DFT results

formula, symmetry, case, theory, (1+/2+) level relative to the valence band maximum [eV], (1+/2+) level's depth below the conduction band minimum [eV]
barium pentatitanate (BaTi5O11), #14, Ba self-interstitial, HSE06, 3.69, 0.68